First-principles data

* RbRe$_{3}$Cl$_{10}$ (C2/m, No. 12): r²SCAN+rVV10 calculated band gap 1.1 eV
* Mg$_{2}$Au$_{3}$Zn$_{4}$ (C2/m, No. 12): DFT-r2SCAN unscreened plasma energy of free electrons 6.84 eV, least unscreened plasma energy over polarisations 6.12 eV, lowest plasmon 11.14 eV, plasmonic quality −ε1/ε2 at 633 nm 0.87, sunlight absorbed by an opaque piece 24 %, daylight through a 10 nm film 17 %
* ScIr$_{2}$Si (Cmcm, No. 63): DFT-r2SCAN nearest neighbours (Ir–Si) 2.43 Å, nearest neighbours (Sc–Si) 2.71 Å
* SrSbAs (Cm, No. 8): r²SCAN+rVV10 plasma frequency 1.01 eV, rms Fermi velocity 2.56 ×10⁵ m/s, resistivity times mean free path 145 ×10⁻¹⁶ Ω m², lowest plasma frequency 0.85 eV, highest plasma frequency 1.26 eV, resistivity times mean free path along best axis 108 ×10⁻¹⁶ Ω m²
* C$_{13}$H$_{17}$NO$_{3}$ (Cc, No. 9): r²SCAN+rVV10 nearest neighbours (H–O) 0.97 Å, nearest neighbours (H–N) 1.02 Å, nearest neighbours (C–H) 1.08 Å, nearest neighbours (C–O) 1.22 Å, nearest neighbours (C–N) 1.34 Å, nearest neighbours (C–C) 1.39 Å
* Sr$_{3}$La$_{3}$Zn$_{2}$RuO$_{12}$ (Cm, No. 8): DFT-r2SCAN electrons per atom (filled shells, Ru 4d) 5.5, band centre from the valence band top (filled shells, Ru 4d) -4.81 eV, electrons per atom (filled shells, O 2p) 5.0, band centre from the valence band top (filled shells, O 2p) -2.82 eV
* L12 hafnium trialuminide (Pm$\bar{3}$m, No. 221): DFT-r2SCAN elastic constant (C11) 196 GPa, elastic constant (C12) 72.5 GPa, elastic constant (C44) 78.8 GPa
* Hf$_{3}$Ti$_{2}$Bi$_{4}$ (C2/m, No. 12): DFT-r2SCAN plasma frequency 1.85 eV, rms Fermi velocity 2.20 ×10⁵ m/s, resistivity times mean free path 34.5 ×10⁻¹⁶ Ω m², lowest plasma frequency 1.38 eV, highest plasma frequency 2.11 eV, resistivity times mean free path along best axis 27.5 ×10⁻¹⁶ Ω m²
* C15H12ClNO5 (P-1): r²SCAN+rVV10 energy above hull 336 meV/atom, cohesive energy 5.05 eV/atom, density 1.58 g/cm³
* NbMoCr$_{4}$ (F$\bar{4}$3m, No. 216): DFT-r2SCAN formation energy 0.2 eV/atom
* Ca$_{2}$VN$_{3}$ (Cmce, No. 64): DFT-HSE06 calculated band gap 2.4 eV
* Ca$_{6}$PtAg$_{5}$ (Cmmm, No. 65): DFT-r2SCAN absorption of a small sphere in water (400 to 700 nm) 43 μm²/μm³, absorption of a small sphere in water (700 to 1350 nm) 7.0 μm²/μm³
* HfIr3B4 (P63/m): DFT-r2SCAN permittivity at 633 nm (ε1) 17, permittivity at 633 nm (ε2) 18
* ordered W$_{0.75}$Mo$_{0.25}$S$_{2}$ (P$\bar{6}$m2, No. 187): r²SCAN+rVV10 shifted to the HSE06 gap refractive index at 589 nm (across c) 4.45, refractive index at 589 nm (along c) 3.03
* Li$_{4}$FeCrO$_{6}$ (P1, No. 1): r²SCAN+U electron mass (at 14° from [110]) 5.5 m_e, electron mass (at 20° from [1−11]) 10 m_e, electron mass (at 14° from [1−1−1]) 22 m_e
* C$_{20}$H$_{24}$Mo$_{2}$N$_{2}$O$_{8}$ (P$\bar{1}$, No. 2): DFT-HSE06 calculated least direct gap 2.35 eV, calculated band gap with spin-orbit coupling 2.35 eV
* CaGd$_{2}$Te$_{4}$ (P2/m, No. 10): r²SCAN+rVV10 electron mass (along b) 0.29 m_e, electron mass (along [101]) 0.31 m_e, electron mass (along [10−1]) 2.5 m_e
* BiGaAsO$_{6}$ (P$\bar{3}$1c, No. 163): DFT-r2SCAN field gradient Vzz (Bi) -9.14 ×10²¹ V/m², field gradient's asymmetry (Bi) 0.00, quadrupole coupling size (Bi) 93.3 MHz, highest NQR line (Bi) 15.5 MHz, field gradient Vzz (Ga) 3.13 ×10²¹ V/m², field gradient's asymmetry (Ga) 0.00
* MoRu$_{3}$ (P$\bar{6}$m2, No. 187): DFT-r2SCAN mean Bader charge (Mo) 0.45 e, mean Bader charge (Ru) -0.15 e
* vanadium disulfide (P6$_{3}$mc, No. 186): r²SCAN + spin-orbit coupling orbital moments (spins along c, V) -0.013 μB, orbital moments (spins along a, V) -0.019 μB
* TiMnRh$_{4}$Zn$_{2}$ (P4/mmm, No. 123): DFT-r2SCAN field gradient Vzz (Ti) -0.25 ×10²¹ V/m², field gradient's asymmetry (Ti) 0.47, quadrupole coupling size (Ti) 1.46 MHz, highest NQR line (Ti) 0.307 MHz, field gradient Vzz (Mn) -0.29 ×10²¹ V/m², field gradient's asymmetry (Mn) 0.27
* Mg30ZnCoO32 (P4/mmm): r²SCAN+U magnetisation 0.059 T
* C$_{18}$H$_{20}$N$_{2}$NiO$_{4}$ (P$\bar{1}$, No. 2): r²SCAN+rVV10 elastic constant (C44) 6.7 GPa, elastic constant (C55) 3.6 GPa, elastic constant (C66) 9.8 GPa, elastic constant (C14) 1.3 GPa, elastic constant (C15) -0.2 GPa, elastic constant (C16) -7.2 GPa
* Pd2PtCu5 (I4/mmm): DFT-r2SCAN states at Fermi level with spin-orbit coupling 0.27 per eV per atom
* BaZnP2O7 (P-1): DFT-r2SCAN electrons per atom (filled shells, O 2p) 5.1, band centre from the valence band top (filled shells, O 2p) -2.75 eV
* CsNpI6 (R-3m): r²SCAN+U quadrupole coupling size (I) 335 MHz, highest NQR line (I) 95.7 MHz
* Er3CoSi3 (C2/m): DFT-r2SCAN resistivity times mean free path along worst axis 49.7 ×10⁻¹⁶ Ω m²
* Pd$_{12}$AlSn$_{3}$ (P4/mmm, No. 123): DFT-r2SCAN absorption of a small sphere in water (400 to 700 nm) 13 μm²/μm³, absorption of a small sphere in water (700 to 1350 nm) 2.8 μm²/μm³
* La$_{5}$Ag$_{2}$Zn (I4/mcm, No. 140): DFT-r2SCAN calculated band gap 0.0 eV
* Y$_{3}$Ag$_{4}$Al$_{4}$ (Immm, No. 71): DFT-r2SCAN permittivity at 633 nm (ε1) -5.0, permittivity at 633 nm (ε2) 11
* C$_{14}$H$_{14}$N$_{4}$ (P$\bar{1}$, No. 2): r²SCAN+rVV10 calculated band gap 3.2 eV
* AuVSe$_{2}$ (P6$_{3}$/mmc, No. 194): DFT-HSE06 calculated band gap 1.4 eV